First-principles data

Task: estimate the SCAN result for a (11-20)-oriented rhombohedral MgCd4Se2Te3 surface (R3m) (film thickness 8.9 Å) (remark: doubtful: it includes the strain energy of another functional's geometry).
Answer: surface energy per unit area 0.30 J/m2